DFT results

With r2SCAN+rVV10 shifted to the HSE06 gap, we obtain for CsKSrI4 (I4mm) a refractive index for 589 nm light polarised normal to the c axis of 1.78 and a c-axis refractive index at 589 nm of 1.79.
Calculations on C₁₇H₁₆N₂O₄S (P-1) with r2SCAN+rVV10 shifted to the HSE06 gap yield an index of refraction at 39° to the a-axis for a wavelength of 589 nm of 1.56, a n (λ = 589 nm, E at 35° to c) of 2.06 and a n(589 nm) at 44° from the b axis of 2.28.
With r2SCAN shifted to the HSE06 gap, we obtain for FeGeSe (P2₁/c) an index of refraction at 3° to the a-axis for a wavelength of 589 nm of 4.54, a RI at 589 nm (along b) of 4.76 and a n(589 nm) nearly ⊥ ab of 5.21.
With r2SCAN shifted to the HSE06 gap, we obtain for RbSr2CdF8 (Pmmm) an index of refraction along a at a wavelength of 589 nm of 1.47, a RI at 589 nm (along b) of 1.58 and a c-axis refractive index at 589 nm of 1.47.
With r2SCAN+rVV10 shifted to the HSE06 gap, we obtain for AsFr₂Tl (Amm2) an index of refraction along a at a wavelength of 589 nm of 2.92, a RI at 589 nm (along b) of 2.51 and a c-axis refractive index at 589 nm of 3.02.
With r2SCAN+rVV10 shifted to the HSE06 gap, we obtain for AuAlS2 (Pccm) an index of refraction along a at a wavelength of 589 nm of 2.34, a RI at 589 nm (along b) of 2.69 and a c-axis refractive index at 589 nm of 2.97.
Calculations on NdDyS3 (Pnma) with r2SCAN shifted to the HSE06 gap yield an index of refraction along a at a wavelength of 589 nm of 2.82, a RI at 589 nm (along b) of 2.86 and a c-axis refractive index at 589 nm of 2.86.
With r2SCAN shifted to the HSE06 gap, we obtain for Rb2YPuO4 (P2/m) a c-axis refractive index at 589 nm of 1.94, a n(589 nm) for E ⊥ bc of 2.07 and a RI at 589 nm (along b) of 2.13.
With r2SCAN+rVV10 shifted to the HSE06 gap, we obtain for Br₂Tl (Pnna) an index of refraction along a at a wavelength of 589 nm of 2.28, a RI at 589 nm (along b) of 2.30 and a c-axis refractive index at 589 nm of 2.29.
Calculations on Ca₂Se₆Tl₂U (C2/m) with r2SCAN shifted to the HSE06 gap+SOC yield an index of refraction along a at a wavelength of 589 nm of 2.80, a n(589 nm, E ⊥ ab) of 3.09 and a RI at 589 nm (along b) of 3.14.
With r2SCAN+rVV10 shifted to the HSE06 gap, we obtain for As₃Ge₃Rb (Pnma) an index of refraction along a at a wavelength of 589 nm of 3.85, a RI at 589 nm (along b) of 4.41 and a c-axis refractive index at 589 nm of 3.60.
Calculations on Cl₃In (C2/m) with r2SCAN+rVV10 shifted to the HSE06 gap yield a n(589 nm) nearly ⊥ ab of 1.84, an index of refraction at 3° to the a-axis for a wavelength of 589 nm of 1.87 and a RI at 589 nm (along b) of 1.87.
With r2SCAN shifted to the HSE06 gap+SOC, we obtain for BiF₅Zn (P2₁/c) a n (λ = 589 nm, E at 31° to c) of 1.67, a RI at 589 nm (along b) of 1.69 and an index of refraction at 36° to the a-axis for a wavelength of 589 nm of 1.71.
Calculations on C₃H₅N₅ (P2₁/c) with r2SCAN+rVV10 shifted to the HSE06 gap yield an index of refraction at 18° to the a-axis for a wavelength of 589 nm of 1.56, a RI at 589 nm (along b) of 1.81 and a n (λ = 589 nm, E at 39° to c) of 1.82.
With r2SCAN+rVV10 shifted to the HSE06 gap, we obtain for TlInAl2Cl8 (R-3) a refractive index for 589 nm light polarised normal to the c axis of 1.83 and a c-axis refractive index at 589 nm of 1.85.
With r2SCAN shifted to the HSE06 gap, we obtain for wurtzite CuH a refractive index for 589 nm light polarised normal to the c axis of 3.64 and a c-axis refractive index at 589 nm of 3.69.